First-principles data

Within r2SCAN+rVV10, C30H28N2NiS4 (P-1, no. 2) is found to have a formation energy relative to the convex hull of 166 meV/atom, an E_coh of 5.00 eV/atom and a ρ_calc of 1.53 g/cm³. Eu(SeO3)Br (Pnma, no. 62) was studied in DFT-r2SCAN, where its formation energy relative to the convex hull equals 0.0 meV/atom, its E_coh equals 4.25 eV/atom and its ρ_calc equals 4.89 g/cm³.